{"compound": "Sc3RhB2", "space_group": "Pbcm, no. 57", "method": "r²SCAN", "magnetic moment [μB/atom]": 0.0}
{"compound": "Ba2Hg6ScCr3Os4O24", "space_group": "R-3, no. 148", "system": "(11-20) surface plane", "method": "r2SCAN+rVV10", "surface energy [J/m2]": 1.3}
{"compound": "Al4Si4C7", "space_group": "R-3m, no. 166", "method": "r²SCAN", "formation energy [eV/atom]": -0.2}
{"compound": "AgCu2SbS4", "space_group": "I-42m", "system": "(112) surface", "method": "r²SCAN", "surface energy [J/m2]": 0.3}
{"compound": "AgPdNbO4", "space_group": "I4/mmm", "method": "r²SCAN", "volume [Å³/atom]": 14}
{"compound": "SrW4Ge", "space_group": "P21/m, no. 11", "method": "r²SCAN", "magnetic moment [μB/atom]": 0.0}
{"compound": "NbAl2C3", "space_group": "P-3m1, no. 164", "method": "r2SCAN+rVV10", "magnetic moment [μB/atom]": 0.0}
{"compound": "Mn4CuZnGa2", "space_group": "R-3m, no. 166", "system": "(11-20) surface plane", "method": "r²SCAN", "surface energy [J/m2]": 1.4}
{"compound": "Hg3Cd2Te5", "space_group": "I-4m2", "method": "r2SCAN+rVV10", "magnetic moment [μB/atom]": 0.0}
{"compound": "Co3In3P4", "space_group": "P21/m", "method": "r2SCAN+rVV10", "density [g/cm³]": 6.47, "energy above competing phases [meV/atom]": 117, "cohesive energy [eV/atom]": 3.98, "states at Fermi level [per eV per atom]": 0.41}
{"compound": "SrLa2MnO6", "space_group": "Cmcm", "method": "HSE06", "magnetic moment [μB/atom]": 0.0}
{"compound": "Co2O3", "space_group": "R-3c", "method": "r2SCAN+U", "spin polarisation of a current along its best direction [%]": 0.00, "largest altermagnetic splitting [eV]": 0.00, "mean altermagnetic splitting [eV]": 0.000}
{"compound": "Li3MgBiTe", "space_group": "R3m, no. 160", "method": "r2SCAN+rVV10", "bulk modulus [GPa]": 31}
{"compound": "Lu2VMnC3", "space_group": "Cm, no. 8", "system": "(31-1) surface plane", "method": "PBEsol", "surface energy [J/m2]": 1.8}
{"compound": "Y2Pt2Te5", "space_group": "P-1, no. 2", "method": "r2SCAN+rVV10", "formation energy [eV/atom]": -1.0}
{"compound": "Y2Zn2TaN5", "space_group": "Cm", "method": "r²SCAN", "calculated band gap [eV]": 1.1}
{"compound": "Ti8Si", "space_group": "P-3m1, no. 164", "method": "r²SCAN", "volume [Å³/atom]": 16}
{"compound": "Sr2VO4F", "space_group": "C2/c, no. 15", "method": "r²SCAN", "density [g/cm³]": 3.91, "energy above competing phases [meV/atom]": 32, "cohesive energy [eV/atom]": 5.89}
{"compound": "CaSc2O4", "space_group": "Cmcm, no. 63", "method": "a learned potential, harmonic, on a structure that the potential relaxed and DFT didn't", "lowest optical phonon at Γ (negative if imaginary) by a learned potential [cm⁻¹]": 91, "highest phonon at Γ without the LO shift by a learned potential [cm⁻¹]": 700, "lowest phonon among the waves that double the cell (negative if imaginary) by a learned potential [cm⁻¹]": 60, "most imaginary phonon (negative, or 0 if there is none) by a learned potential [cm⁻¹]": 0, "top of the phonon spectrum by a learned potential [cm⁻¹]": 768, "mean phonon frequency by a learned potential [cm⁻¹]": 363}
{"compound": "Ti3WN4", "space_group": "Pm-3m", "method": "r²SCAN", "volume [Å³/atom]": 10}
{"compound": "Na2FeI4", "space_group": "Amm2, no. 38", "method": "r2SCAN+U+rVV10", "net moment per magnetic atom with spins free to turn [μB]": 0.00}
{"compound": "Fr2NaBiBr6", "space_group": "Fm-3m", "system": "(100) surface", "method": "r²SCAN", "surface energy [J/m2]": 0.2}
{"compound": "Cs2LiCl3", "space_group": "Pnma, no. 62", "method": "PBE0", "volume [Å³/atom]": 34}
{"compound": "Zn3MnVN4", "space_group": "Pmn21, no. 31", "method": "r²SCAN", "volume [Å³/atom]": 12}